{"compound": "GaN:Sr,Si (4.17 and 4.17 cat%, respectively), layered hexagonal structure with the layers fixed flat", "system": "σ = 0, single SQS configuration, Ga44Sr2Si2N48", "method": "LDA", "remark": "the same calculation in HSE06 missed its lab check", "theoretical bandgap (counting any defect levels) [eV]": 1.55}
{"compound": "OH-terminated m-HfO2(001) (7.6 bridging OH nm⁻²)", "system": "C atom (bonded to O and 2 C; one of 2 alike) of intact adsorbed acetylacetone (enol), at a coverage of 0.95/nm²", "method": "PBEsol ΔSCF on r2SCAN+rVV10 geometries", "remark": "its lab check passed, but had no case like this; at best metastable, as a reacted form is lower; less sure, as electrons probably drifted into a level that the hole pulls down", "E_B(C 1s) (adsorbate-free surface E_vac = 0, calibrated to one experimental line) [eV]": 292.38}
{"compound": "CuBr(110)", "system": "reaction Cu* + Br* + Hacac(g) → Cu(acac)* + HBr(g) at a top Cu atom (originally bonded to 3 Br), 1.78 nm² cell", "method": "RPBE//r2SCAN+rVV10", "remark": "not checked against measurements; the whole slab distorted, so it may not be the real surface", "reaction energy of ligand uptake [eV]": 1.74}
{"compound": "F_O in amorphous In-Zn oxide (In:Zn = 1:2)", "method": "HSE06 (relaxed in HSE06)", "remark": "a learned potential made the glass; not checked against measurements; a lower hop is often missed; one hop doesn't show how mobile it is", "site-to-site σ of the lowest single-hop barrier, F moving in charge state +1 [eV]": 0.70}
{"compound": "adsorbate-free W (110) facet", "system": "adsorbed product of the step NMe2* → NMe* + CH3* (earlier: NMe2 is adsorbed alone), at a coverage of 0.88/nm²", "method": "r2SCAN on r2SCAN+rVV10 geometries", "remark": "the product may have lower forms", "work function Φ of the adsorbate/substrate system [eV]": 4.36}
{"compound": "nickel monosilicide (NiSi)", "space_group": "Pnma", "system": "vanadium-on-Ni substitution, chemical potentials bounded by the elemental phases or spontaneous vacancy formation, competing compounds not considered", "method": "RPBE on r2SCAN geometries", "remark": "not checked against measurements", "V impurity formation energy in the Ni-rich limit, referenced to bulk V [eV]": 1.09, "V impurity formation energy in the Si-rich limit, referenced to bulk V [eV]": 0.16}
{"compound": "silicon carbide (SiC)", "space_group": "P6_3mc", "system": "Mg_Si at the Si core of the basal-plane 90° Shockley partial dislocation, 4H polytype, Burgers vector 1/3⟨1-100⟩, line along ⟨11-20⟩, glide plane (0001), core structure: glide set, with the single-period reconstruction, one defect per 12.3 Å of line", "method": "HSE06 on r2SCAN geometries", "remark": "the same calculation in r2SCAN missed its lab check in Si; the clean core has a lower form, which was corrected for", "E_b to the dislocation (E_b > 0 attractive), E_F at midgap, q_core = 0, q_bulk = -2 [eV]": 1.81, "segregation energy to the dislocation for charge state +1, sign chosen so that positive means attraction [eV]": 3.69, "segregation energy to the dislocation for charge state 0, sign chosen so that positive means attraction [eV]": 3.12, "segregation energy to the dislocation for charge state -1, sign chosen so that positive means attraction [eV]": 1.87, "segregation energy to the dislocation for charge state -2, sign chosen so that positive means attraction [eV]": 1.03}
{"compound": "the aqueous equilibrium [WO(OH)3(H2O)2] + H4SiO4 ⇌ [WO(H3SiO4)(OH)2(H2O)2] + H2O", "system": "ligand, in any protonation state: silicate", "method": "PBE0-D3(BJ)/SMD//B3LYP-D4 with 12 explicit outer waters", "remark": "not checked against measurements, and ωB97M-V/SMD's mean absolute error on binding constants is 2.5 log units", "log K_eq at 25 °C": 2.2}